- BiSbSeTe2 in Cm: PBE0 calculated largest spacing between adjacent energy levels near the Fermi level 1.037 eV, calculated gap between the highest occupied and lowest unoccupied levels 1.037 eV
- Al6P4AsSb in Cm, neutral P vacancy (site 4 of 4), 36-atom cell: DFT (PBEsol) mean radial displacement of the defect's first coordination shell (positive outward) -0.107 angstrom, largest displacement magnitude among host-lattice atoms 0.605 angstrom
- Ir2Cu in I4/mcm, (101) face, 7.1 Å film: DFT (PBEsol) electronic density of states near the Fermi level (within about 0.2 eV) 1.109 states/eV per atom
- Ta3NbO10 in Amm2: DFT (PBE) calculated largest spacing between adjacent energy levels near the Fermi level 2.614 eV, calculated gap between the highest occupied and lowest unoccupied levels 2.614 eV
- ilmenite NiTiO3 in R-3, (0001) face, 13.8 Å film: PBEsol+U E_vac − E_VBM 7.78 eV
- NaNO2 in Imm2, (110) face, 5.9 Å film: DFT (PBE) E_vac − E_VBM 5.67 eV
- InGa2P2As in Cm, neutral As-site vacancy, 36-atom cell: LAK (remark: doubtful: the moment doesn't fit the electron count, so bands are partly filled on this k-mesh) total spin moment per cell 0.895 μ_B, maximum spin magnetic moment on a single atom 0.146 μ_B
- Sr3GaN3 in P6_3/m: HSE06@PBE calculated band gap 1.54 eV